Simulation summary

alpha-Al2O3, magnesium on the aluminum site neighboring lanthanum on the aluminum site (Mg(Al)–La(Al)), in its lowest form at each charge; HSE06 (remark: the supercell may bias an open shell's anisotropy; not checked against measurements); CTL (0/-1) referenced to the valence band edge, cell volume changed hydrostatically by -1.5% 1.518 eV; CTL (0/-1) referenced to the valence band edge, cell volume changed hydrostatically by +1.5% 1.490 eV; (0/-1) charge transition level above the VBM at -2% biaxial strain in the (001) plane 1.589 eV; (0/-1) charge transition level above the VBM at +2% biaxial strain in the (001) plane 1.221 eV; Fermi level above EV at which the stable charge state changes between 0 and -1, for the lowest-energy defect orientation at -1% strain under uniaxial stress along [100] 1.536 eV; Fermi level above EV at which the stable charge state changes between 0 and -1, for the lowest-energy defect orientation at +1% strain under uniaxial stress along [100] 1.481 eV
wurtzite AlN (P63mc), C on N's site next to O on N's site, charge -1, spin 1/2, about Cs symmetry, nucleus: Al with 4 N at 1.87 to 1.90 Å, 3.13 Å from the atom with the most spin, mean of 2 alike; PBEsol on HSE06 geometries (remark: this charge is never the stable one); e²qQ/h of ²⁷Al 1.77 MHz; site spin magnetisation (Voronoi-cell integration) 0.011 electrons